First-principles data

- Ag4CSrTe (R3m): PBE ΔEf 0.26 eV/atom
- AlGaN2 (P3m1): r2SCAN ΔEf -1.18 eV/atom
- AlFeLa2O6 (P4/mmm): RPBE (remark: doubtful: it includes the strain energy of another functional's geometry) ΔEf -2.60 eV/atom
- Bi2F12Mn (I-42d): PBE+U ΔEf -2.36 eV/atom
- BeS3 (P-421m): WC (remark: doubtful: it relaxed to a cell whose proportions differ from the given one's by over 8%) ΔEf -0.14 eV/atom
- LaLuZr2O7 (Imma): PBEsol ΔEf -3.51 eV/atom
- SSbTeTl (Pmm2): PET-OMat-S (machine-learned potential) (remark: doubtful: it includes the strain energy of another functional's geometry) ΔEf -0.09 eV/atom
- Co3NiSi8 (Pmmm): MACE-MPA-0 (machine-learned potential) ΔEf -0.47 eV/atom
- InN2Y (R-3m): r2SCAN (remark: doubtful: it includes the strain energy of another functional's geometry) ΔEf -1.00 eV/atom
- ClNbSb (P3m1): r2SCAN (remark: doubtful: it includes the strain energy of another functional's geometry) ΔEf -0.60 eV/atom
- Cs2PbZnBr6 (P4/mmm): PBEsol ΔEf -1.35 eV/atom
- HfSi4TaTi2 (Pm): PET-OMAD-S (machine-learned potential) ΔEf -0.79 eV/atom
- O3SeSn2 (R-3m): r2SCAN ΔEf -1.33 eV/atom
- Hf3N4 (I-43d): PET-MAD-S 1.6+D3(BJ) (machine-learned potential) ΔEf -1.72 eV/atom
- AgIn2KSe4 (I-4): PBE ΔEf -0.61 eV/atom
- AuGaSeTe (P4/mmm): optB86b-vdW (remark: doubtful: it includes the strain energy of another functional's geometry) ΔEf -0.07 eV/atom
- MnOTe (Imm2): PBE (remark: doubtful: it includes the strain energy of another functional's geometry) ΔEf -0.79 eV/atom
- cubic PbHfO3 (Pm-3m), started as Pm-3m: PBE ΔEf -2.56 eV/atom
- Ni4CuAl5 (P-6m2): PBEsol ΔEf -0.39 eV/atom
- AlLaO8Ta2 (C2): revPBE (remark: doubtful: it includes the strain energy of another functional's geometry) ΔEf -2.80 eV/atom
- NiGa4 (I4/mmm): r2SCAN ΔEf -0.15 eV/atom
- wurtzite aluminium nitride (P63mc): PBE (remark: doubtful: it includes the strain energy of another functional's geometry) ΔEf -1.53 eV/atom; vs lab value: formation enthalpy = -318 kJ/mol (hexagonal, 298 K)
- Mo2S5Se3W2 (P3m1): r2SCAN+rVV10 (remark: doubtful: it includes the strain energy of another functional's geometry) ΔEf -0.86 eV/atom
- rhombohedral KO3I (R3m): PBEsol ΔEf -1.10 eV/atom; vs lab value: KO3I (P1): formation enthalpy = -121.69 kcal/mol (298 K)